Crystal	Space group	Theory	Result
RbZr5ON5	P21/m	r2SCAN meta-GGA	formation energy -1.96 eV/atom
Mo2Tc2C3 (20-27) surface	#187	r2SCAN meta-GGA	surface energy 3.43 J/m2
niobium indium carbide MAX phase	-	r2SCAN meta-GGA	magnetic moment 0.00 μB/atom
vacancy-ordered double perovskite cesium hafnium chloride	-	HSE06+D3	formation energy -2.32 eV/atom
Y3Pa3Ge2Si9	#51	r2SCAN meta-GGA	density 6.78 g/cm³; energy above competing phases 21 meV/atom; cohesive energy 5.39 eV/atom; states at Fermi level 0.69 per eV per atom
zirconium(IV) nitride	#166	r2SCAN meta-GGA	magnetic moment 0.00 μB/atom
SrNb2Se4	P212121	r2SCAN+rVV10	bulk modulus 70 GPa
Cu5CdSi8O20(OH)4	#1	r2SCAN+U+rVV10	density 3.78 g/cm³; energy above competing phases 24 meV/atom